Crystal & System & Method & Zero-phonon transition energy for hole capture by the q = -1 defect [eV] & Reorganization energy for hole capture by the q = -1 defect [eV] & Free-to-bound emission peak (radiative hole capture, initial q = -1) [eV] & Full width at half maximum of the emission band at 300 K for hole capture at charge -1 [eV] \\
\hline
zinc-blende boron monoarsenide & H interstitial defect & r2SCAN with HSE06 band edges & 1.09 & 0.54 & 0.55 & 0.41 \\